Calculated properties

Task: estimate the DFT (r2SCAN) result for a dilute Cu solute in La3Ni13B2 (P6/mmm) (remark: it replaces Ni).
Answer: ΔH_sol at saturation -0.09 eV and volume change 1.4 Å³ per solute atom